Computed values

formula  space group  system  functional  azimuthally averaged tensile surface stress [N/m]
Pd1 Pt2 Sn1  P4/mmm, No. 123  (001)-oriented surface, outermost layer a half-occupied layer of PdSn, subsurface 2 Pt  r2SCAN meta-GGA  1.5
C1 La5 Sn3  P63/mcm, No. 193  (11-22)-oriented surface, outermost layer Sn, subsurface 2 La  r2SCAN meta-GGA  0.7
Ba1 Co2 Ge2  I4/mmm, No. 139  (001)-oriented surface, outermost layer a half-occupied layer of Ba, subsurface Ge  r2SCAN meta-GGA  0.8
Fe2P-type Pt2Ge  -  (10-10)-oriented surface, outermost layer Pt, subsurface Ge, Pt and Pt2Ge  r2SCAN meta-GGA  2.5
F4 H1 K1 O1 Te1  P21, No. 4  (001)-oriented surface, outermost layer F, subsurface TeF  r2SCAN meta-GGA  0.3
Ir2B3  P63/mmc  (0001) surface, ending in half a plane of B over Ir  r2SCAN meta-GGA  -2.2
Mg1 Nb1 O6 Pt1  P42nm, No. 102  (110)-oriented surface, outermost layer 3 O, subsurface Mg2Pt2Nb2O6  r2SCAN meta-GGA  1.5
O4 Y2 Zn1  C2/m, No. 12  (100)-oriented surface, outermost layer O, subsurface O and Y  r2SCAN meta-GGA  1.9